Calculated properties

ωB97X-D3(BJ) run on gas-phase ligand exchange Pt(CH3)3Cp + SiH2Cl2 → Pt(CH3)2CpCl + SiH2ClCH3 finished: length of the newly formed Pt–Cl bond in the first product = 2.31 angstrom, Mayer bond order (MBO) of the newly formed Pt–Cl bond in the first product = 0.82, partial atomic charge (Hirshfeld) on Pt in product 1 = 0.49 e, length of the new silicon–carbon bond in the second reaction product = 1.86 angstrom, Mayer bond index for the Si-C bond formed in the second product = 1.13, charge on the silicon centre in the second product by Hirshfeld partitioning = 0.35 e
ωB97X-D3(BJ) run on homogeneous gas reaction in which PtCl2(CO)2 and Si2H6 swap ligands to yield PtHCl(CO)2 and SiH3SiH2Cl finished: first reactant's reacting Pt–Cl bond length = 2.28 angstrom, MBO of the reacting Pt–Cl bond in reactant 1 = 0.81, q_Hirshfeld(Pt) in the first reactant = 0.33 e, length of the reacting Si–H bond in the second reactant = 1.49 angstrom, BO_Mayer(Si–H) of the reacting bond in reactant 2 = 0.95, partial atomic charge (Hirshfeld) on the reacting silicon of the second reactant = 0.2 e
ωB97X-D3(BJ) run on post-reaction complex for the gas-phase ligand metathesis PtCl2(CO)2 + AlH(CH3)2 → PtHCl(CO)2 + Al(CH3)2Cl, 2S+1 = 1 finished: interatomic distance R(Pt-Cl) for the bond cleaved during the reaction = 3.21 angstrom, Mayer bond order (MBO) of the Pt–Cl bond cleaved during the reaction = 0.12, interatomic distance R(Al-H) for the bond cleaved during the reaction = 3.62 angstrom, Mayer bond order (MBO) of the Al–H bond cleaved during the reaction = 0.00, Pt–H separation for the bond created by the reaction = 1.57 angstrom, Mayer bond order for the platinum–hydrogen bond established in the course of the reaction = 0.85
ωB97X-D3(BJ) run on the transition state of the gas-phase protolysis PtCl2(CO)2 + HI → PtClI(CO)2 + HCl, singlet path finished: length of the breaking Pt–Cl bond = 2.48 angstrom, Pt–Cl Mayer BO (bond being broken) = 0.50, length of the breaking H–I bond = 1.91 angstrom, H–I Mayer BO (bond being broken) = 0.47, r(Pt–I) for the bond being formed = 2.93 angstrom, Mayer bond order of the forming Pt-I bond = 0.35